Simulation summary

DFT (r2SCAN) gives Mo2In2C (P63/mmc) a bulk modulus B0 of 145 GPa. DFT (r2SCAN) gives Nb8AlSb5 (I422) a bulk modulus B0 of 129 GPa.